We ran PET-MAD-S 1.6 (machine-learned potential) on Ba2Ga in I4/mcm, no. 140 and found that its heat of formation is -0.28 eV/atom. When HfTe in I41md (+2.25% shear strain between [110] and [001]) is calculated with r2SCAN meta-GGA, the strain energy Es is 1.608 meV/atom and the shear stress is 1.080 GPa. When In4N2S2Se in C2/m, no. 12 is calculated with HSE06 hybrid DFT, the calculated direct gap Eg,dir is 1.089 eV. When MgCd2Se2Te in Cm, no. 8 is calculated with HSE06 hybrid DFT, the highest zone-center phonon frequency of the computed cell is 301.2 1/cm. We ran r2SCAN meta-GGA on BaCa2LaAu in P4/mmm, no. 123 and found that its ρλ along the c-axis is 19.32 10⁻¹⁶ Ω m². We ran AM05 on Mg2CdO3 in P-3m1, no. 164 (at 4 GPa) and found that its calculated direct gap Eg,dir is 2.240 eV. When TiCu3 in Pm-3m, no. 221 is calculated with PBEsol+SOC, the density of states within about 0.2 eV of the Fermi energy is 1.446 states/eV per atom, the largest local magnetic moment (spin contribution) is 0.591 Bohr magnetons and the maximum absolute local orbital moment is 0.005 Bohr magnetons. When CdInGaSiO6 in R3, no. 146 is calculated with HLE16 (remark: doubtful), the harmonic mean of the directional hole effective masses is 3.753 m0. When Cd2ZnS3 in P63mc, no. 186 is calculated with Stillinger-Weber (force field), the lowest ω_opt(Γ) (< 0 if imaginary) is 41.14 1/cm. We ran PET-OMAD-S (machine-learned potential) on Nb3Cu in Pm-3n, no. 223 and found that its lowest ω_opt(Γ) (< 0 if imaginary) is 69.25 1/cm. When ordered AlSe0.5S0.5 in Cm, no. 8 is calculated with PET-OMat-S+D3(BJ) (machine-learned potential), the heat of formation is -0.73 eV/atom. When ZnBr3 in C2, no. 5 (in the unit cell of CdBr3) is calculated with WC, the calculated direct gap Eg,dir is 2.430 eV. When TiZrCGe in P-6m2, no. 187 is calculated with DFT (PBEsol), the heat of formation is -0.87 eV/atom. When Pb4CdTe3Se2 in C2/m is calculated with HSE06 hybrid DFT, the heat of formation is -0.49 eV/atom. When TiNbVBi in I4/mmm, no. 139 is calculated with optB88-vdW, the density of states within about 0.2 eV of the Fermi energy is 0.831 states/eV per atom. When Hf3Rh2Pt in P4/mmm, no. 123 is calculated with DFT (PBEsol), the volume is 17.2 A^3/atom. We ran HSE06 hybrid DFT on CsMg4PAs2 in P4/mmm, no. 123 (ε_biax = +1% in the (100) plane) and found that its volume is 26.9 A^3/atom. When Sr2CrNbO6 in C2/m, no. 12 is calculated with TASK (remark: not the ground state), the total magnetic moment per atom is 0.30 μB per atom. When TaAu in P4/mmm is calculated with DFT (PBEsol), the volume is 17.0 A^3/atom. When Pt in Fm-3m, no. 225 (+1% uniaxial deformation along [111]) is calculated with MEAM (force field), the strain energy Es is 0.972 meV/atom and the σ (uniaxial, tension positive) is 2.056 GPa. When SrZn2F6 in C2/m is calculated with PBEsol+D3 (remark: doubtful: it includes the strain energy of another functional's geometry), the heat of formation is -2.83 eV/atom. We ran r2SCAN meta-GGA on MgCd2S3 in Immm, no. 71 and found that its heat of formation is -1.02 eV/atom. We ran r2SCAN meta-GGA on ordered In0.75Ga0.25P in R-3m, no. 166 and found that its volume is 19.7 A^3/atom. When ZnHgIn2F10 in P-1, no. 2 is calculated with r2SCAN meta-GGA (remark: without LO-TO splitting), the highest phonon wavenumber at q = 0 (without LO–TO splitting) is 571 1/cm. We ran r2SCAN meta-GGA on Sr2SiO4 in I4/mmm, no. 139 and found that its volume is 12.0 A^3/atom. When Tl3SCl in C2/m is calculated with r²SCAN+rVV10, the volume is 29.8 A^3/atom. When Cs2Sn2Br4ClI in Amm2, no. 38 is calculated with SCAN, the calculated energy band gap is 1.19 eV. We ran BLYP on Fe2O3 in R-3c, no. 167 and found that its total magnetic moment per atom is 0.40 μB per atom. As measured, it has a saturation moment per atom of 0.002 μB (α (hematite), in a saturating field, along perpendicular to [111], weak ferromagnetic moment of canted antiferromagnet). We ran DFT (PBEsol) on InAlPSb in P2221 and found that its calculated density is 4.541 g/cm3, its mean nearest-neighbour distance is 2.520 angstrom, its lattice parameter a is 5.990 angstrom, its lattice constant b is 6.009 angstrom, its lattice constant c is 5.986 angstrom and its average nearest-neighbor distance at the 4-coordinate P site is 2.508 angstrom. When CaGeSe2 in Pm, no. 6 is calculated with optB86b-vdW, the heat of formation is -1.20 eV/atom. We ran HSE06 hybrid DFT on Y2S2Se in Immm and found that its calculated direct gap Eg,dir is 3.176 eV. When Na3TeF in Pm-3m is calculated with B1WC, the calculated direct gap Eg,dir is 3.533 eV.